With HSEsol, we obtain for Zn_{Cu} in Cs2CuNbSe4 (No. 70) (25% Zn doping) a calculated maximum gap around the Fermi energy of 1.739 eV, a calculated energy gap between occupied and unoccupied states of 0.471 eV, a net magnetic moment of the simulation cell (spin only) of 1 Bohr magnetons and a maximum atom-resolved spin moment of 0.314 Bohr magnetons.

With r2SCAN meta-GGA, we obtain for neutral v_{C} in CaC2-type YC2 (24-site supercell) an average outward displacement of the defect's nearest neighbors of -0.504 Å and a maximum host-atom displacement Δr_max of 0.504 Å.

Calculations on VSe2 (No. 164) with PBE+D3(BJ) yield a unit-cell parameter a of 3.302 Å, a c lattice constant of 5.971 Å, a mass density of 6.151 g cm⁻³, an avg. NN distance rNN of 2.473 Å and a mean interlayer distance of 5.971 Å. Experimentally, it has a = 3.36, c = 6.13 Å (CdI2 type (C6)).

Calculations on ordered Sn0.5Ge0.5 (001) (No. 51) (6.3 Å film with H-terminated surfaces) with r2SCAN meta-GGA yield an E_vac − E_CBM of 4.28 eV.

Calculations on ordered Sn0.25Si0.75 (11-20) (No. 156) (6.0 Å film with H-terminated surfaces) with DFT (PBE) (remark: doubtful: it includes the strain energy of another functional's geometry) yield a surface energy referenced to the bulk and molecular H2 of 0.041 J m⁻².

Calculations on CdCrTe2 (010) (No. 160) (4.5-Å-thick slab) with DFT (PBEsol) yield a maximum atom-resolved spin moment of 3.385 Bohr magnetons.

With WC, we obtain for a (001) film of Cr (t ≈ 10 Å, outermost Cr atoms replaced with Mn) (remark: doubtful) a net magnetic moment μ of 0.76 μ_B/atom.

Calculations on a sheet of gamma-In2S3 (P-3m1) (1 layer) with vdW-DF-cx yield an ionisation energy of 6.93 eV.

With r2SCAN meta-GGA, we obtain for the (110) surface of chalcopyrite CuInS2 (I-42d) (3.9 Å film) (remark: doubtful: it includes the strain energy of another functional's geometry) a surface energy per unit area of 0.44 J m⁻².

With DFT (PBE), we obtain for GaAl2Sb3 (11-20) (No. 156) (8.7-Å-thick slab) (remark: doubtful: it includes the strain energy of another functional's geometry) a surface energy per unit area of 0.50 J m⁻².

Calculations on cubic Sr2NiWO6 with r2SCAN meta-GGA yield an enthalpy of formation of -2.65 eV/atom.

With r2SCAN meta-GGA, we obtain for a (0001)-oriented surface of lonsdaleite (C) (6.2 Å film with H-terminated surfaces) an ionisation energy of 3.56 eV.

Calculations on ordered In0.2Ga0.8As (100) (No. 44) (4.1-Å-thick slab) with DFT-LDA yield a calculated band-gap energy of 1.51 eV. In the lab, In0.2Ga0.8As (alloy, F-43m) shows a band gap of 1.13 eV (film, 300 K, direct, epitaxial single crystal on (100) GaAs, n = 1e17 to 1e18 cm-3, electroreflectance).

Calculations on SnW3S4Se4 (No. 187) with rVV10 yield a cell volume per atom of 21.1 Å³ per atom.

With DFT (PBE), we obtain for neutral v_{Te} (site 1 of 4) in a sheet of BiSb3Se2Te4 (20-site supercell) (remark: doubtful) an ionisation energy of 4.64 eV.

Calculations on ordered In0.5Ga0.5 (110) (No. 221) (10.0-Å-thick slab) with DFT-LDA yield a work function of 4.09 eV.

With rev-vdW-DF2, we obtain for HfNbCN (11-20) (No. 160) (9.4-Å-thick slab) a work function of 3.67 eV.

With PET-OMat-S (machine-learned potential), we obtain for B20 CoSi (001) (No. 198) (8.9-Å-thick slab) a surface energy per unit area of 1.89 J m⁻².

With DFT (PBE), we obtain for a neutral Te vacancy in Be4TeO7 (F-43m) (48-atom cell) a maximum atom-resolved spin moment of 0.505 Bohr magnetons.

With PET-OMat-S (machine-learned potential), we obtain for the (11-20) surface of wurtzite ZnSe (P63mc) (7.9 Å film) a surface energy per unit area of 0.26 J m⁻². Experiment gives ZnSe (F-43m) a surface energy of 0.6 J/m² ((110) face, fracture energy, fracture experiments).

Calculations on a neutral Bi-on-Te antisite (site 2 of 7) in GeBi3SbTe7 (P3m1) (36-atom cell, from the pure elements) with DFT (PBEsol) (remark: doubtful: it includes the strain energy of another functional's geometry) yield an energy of formation of 1.28 eV.

Calculations on ordered Sn0.5Ge0.5Se0.5Te0.5 (11-20) (No. 160) (6.3-Å-thick slab) with rev-vdW-DF2 yield an E_vac − E_CBM of 4.09 eV.

Calculations on neutral v_{Sn} in Zn2Sn3O8 (No. 186) (26-site supercell) with HSE06 hybrid DFT (remark: doubtful) yield a calculated maximum gap around the Fermi energy of 1.138 eV.

Calculations on Hf2Mo2CN (100) (No. 65) (13.9-Å-thick slab) with DFT (PBEsol) yield a density of states within about 0.2 eV of the Fermi energy of 0.706 states/eV per atom.

Calculations on ordered In0.75Al0.25Sb (No. 156) with DFT (PBEsol) yield a calculated energy gap between occupied and unoccupied states of 0.000 eV.

Calculations on ordered Rb0.5K0.5Cl (11-20) (No. 166) (11.3-Å-thick slab) with PBE+D3(BJ) yield a calculated minimum vertical band gap of 4.320 eV.

With DFT (PBEsol), we obtain for CaMgZn2Sn2Se8 (No. 5) a mass density of 4.538 g cm⁻³, an avg. NN distance rNN of 2.509 Å, a unit-cell parameter a of 8.265 Å, a b-axis length of 10.80 Å, a c lattice constant of 8.728 Å and a conventional unit cell angle β of 90.23 degrees.

Calculations on Tl3AsSe3 (11-20) (No. 160) (14.7-Å-thick slab) with DFT (PBEsol) yield an avg. NN distance rNN of 2.676 Å, a separation of the film's two opposite outermost atomic planes of 13.52 Å and a minimum atomic pair distance r_min of 2.379 Å.

Calculations on WC-type VN (11-20) (No. 187) (5.5-Å-thick slab) with DFT (PBE) yield a work function of 4.07 eV. Experimentally, VN (Fm-3m) has a work function of 3.56 eV.

With PBEsol+U, we obtain for a neutral O vacancy in ZnO (F-43m) (32-atom cell) a calculated maximum gap around the Fermi energy of 1.943 eV and a calculated energy gap between occupied and unoccupied states of 1.943 eV. Measurements on undoped ZnO (zinc blende, F-43m) find a band gap of 3.27 eV.

Calculations on NbW3S4Se4 (Cm) with GFN1-xTB (tight binding) yield a calculated band-gap energy of 0.00 eV.

With r²SCAN+rVV10, we obtain for neutral O_{i} in ordered Ti0.5Zr0.5SSe (No. 164) (24-site supercell) a density of states within about 0.4 eV of the Fermi energy of 0.337 states/eV per atom.